Calculated properties

- bond scission in Si₃H₈* giving SiH₃SiH₂* and SiH₃* on the Si-terminated (101̄2) facet of NbSi₂ bearing 13.7 Si adatoms per nm², slab cell with a surface area of 1.53 nm²: RPBE//rev-vdW-DF2 (remark: not checked against measurements; the layer has a lower arrangement that the search missed) ΔE of reaction with adsorbates at infinite separation -1.12 eV
- the aqueous conversion of [WO(C6H4O2)(C6H5O2)2] (distorted octahedral, singlet, ligand bound by 4 phenolic O and 1 phenolic OH, protonated at coordinated phenolic O and phenolic O) to [WO(C6H5O2)3(OH)] (octahedral, singlet, ligand bound by 3 phenolic O and 1 phenolic OH, protonated at coordinated phenolic O and phenolic O ×2), balanced by liquid water; ligand, in any protonation state: catecholate: LC-ωPBE-D3(BJ)/SMD//B3LYP-D4 with no outer waters (remark: not checked against measurements) standard Gibbs energy change at 25 °C 19.7 kJ/mol
- antipolar orthorhombic (Pbca) Hf0.75Zr0.25O2 with Sr on 6.25% of the cation sites and compensating vacancies on 3.12% of the O sites, stress-free, one quasi-random Hf23Zr7Sr2O62 cell: r2SCAN+rVV10 volume per cation site 33.57 Å^3
- beryllium-doped HfO₂, monoclinic P21/c polymorph, 3.12% cation-site substitution, 1.56% of O sites vacant as compensation, lattice-matched to the polar phase's (111) plane under 0% biaxial strain, own minimum-energy orientation, cation disorder from a single Hf₃₁BeO₆₃ SQS: HSE06 on r2SCAN+rVV10 geometries (remark: not checked against measurements; the monoclinic phase is strongly distorted) total energy relative to the ferroelectric orthorhombic (Pca2_1) film -2.0 meV per formula unit
- single Fe atom adsorbed on monolayer 1T-HfS₂, unreacted adsorbed state: HSE06+D3(BJ)//r2SCAN+rVV10 (remark: the same calculation in r2SCAN+rVV10 missed its lab check) adatom binding energy E_b, free-atom reference (positive = bound) 2.63 eV
- H-transfer step HCOOH(ad) + hfac(ad) → HCOO(ad) + hfacH(ad) on the (100) facet of Rh, Hhfac: hexafluoroacetylacetone (enol), hfac: hexafluoroacetylacetonate: rev-vdW-DF2 (remark: not checked against measurements) ΔE of reaction with adsorbates at infinite separation -0.69 eV
- substitutional Ga on the Al site near the interface of Al₂O₃ on GaN(0001), a-Al₂O₃/GaN(0001̄) N-face, interface 2, 1.1 Å into the a-Al₂O₃, site bonded to 1 N and 4 O: DFT-HSE06 (remark: one site in one model; shallow levels aren't counted) stable charge state across the GaN band gap 0.00 e
- wurtzite ZnO, N–vacancy defect pair (N_O–V_Zn), charge -2, Cs symmetry, local vibrational mode: the highest of 3: DFT-r2SCAN (remark: its lab check passed, but had no case like this) change in harmonic vibrational frequency on ¹⁵N labelling of the ¹⁴N atom of the defect -19.1 cm^-1